Calculated properties

We ran DFT (r2SCAN) on an O atom (bonded to 3 In and 1 Ga; 3.37 Å from the defect) at interstitial H (charge -1; as a hydroxyl; nearest metals In at 2.5 Å, In at 2.5 Å, In at 2.8 Å, In at 3.0 Å and In at 3.1 Å) in amorphous In-Ga-O with In:Ga = 3:1 (remark: not checked against measurements; a learned potential made the glass; it may ionize in a larger cell; metals trap two of the electrons, and in HSE06 such forms are almost never as stable as charge +1; includes a lasting rearrangement of the glass; without the cell's charged background, about 0.2 eV higher per unit of positive charge; with the core hole its sign may differ) and found that its initial-state oxygen 1s core-electron binding energy minus its mean value in the film without defects is 0.26 eV and its O 1s binding energy shift without final-state effects, relative to the same atom in the absence of the defect is -0.37 eV.
We ran HSE06-D3(BJ)//r²SCAN+rVV10 on the reaction OH* + MeSO3H → O3SMe* + H2O (surface group's replacement) on amorphous SiO2 with 4.1 OH per nm² (1.45 nm² cell) (remark: not checked against measurements; one patch of a glass that a learned potential made) and found that its E_a (relative to the adsorbed state) is 0.95 eV, its transition-state energy relative to the separated reactants is -0.26 eV and its reverse barrier from the adsorbed products is 0.75 eV.